Within r2SCAN, Al substituting for Si near the SiO2/Al0.25Ga0.75N interfaces on both polar faces (1.3 Å into the amorphous SiO2 from interface 2, the N face, (000-1), of Al0.25Ga0.75N against SiO2, at a site bonded to 1 N + 3 O) (remark: one site in one model; the same calculation in HSE06 missed its lab check) is found to have an ε(0/-1) − E_VBM, Al0.25Ga0.75N of 0.36 eV.
Within HISS, Ga substituting for Si near the Si3N4/Al0.25Ga0.75N interfaces on both polar faces (1.7 Å into the amorphous Si3N4 from interface 1, the metal face, (0001), of Al0.25Ga0.75N against Si3N4, at a site bonded to 4 N) (remark: one site in one model; involves a charge at which the stack's own anions bond to each other; the same calculation in HSE06 missed its lab check) is found to have an ε(+1/0) − E_VBM, Al0.25Ga0.75N of 1.05 eV.
V_N defect in the interface region of Al2O3 on Al0.25Ga0.75N(0001) (0.9 Å into the Al0.25Ga0.75N from interface 2, the N face, (000-1), of Al0.25Ga0.75N against Al2O3, at a site bonded to 1 Al + 3 Ga) was studied in TASK (remark: one site in one model; a metastable level in HSE06; the same calculation in HSE06 missed its lab check), where its ε(+2/+1) − E_VBM, Al0.25Ga0.75N equals 0.43 eV.